DFT results

r2SCAN gives a neutral K vacancy in perovskite KMgF3 (space group Pm-3m) (40-atom cell, from the pure elements) a defect formation energy of 7.3 eV.
PW91 predicts that neutral antisite tellurium on the bismuth sublattice (Te<sub>Bi</sub>) in a sheet of GeBi<sub>2</sub>Te<sub>4</sub> (under +1% of biaxial strain in its plane, 28-atom cell, from the pure elements) (remark: doubtful: it includes the strain energy of another functional's geometry) has a defect formation energy of 1.4 eV.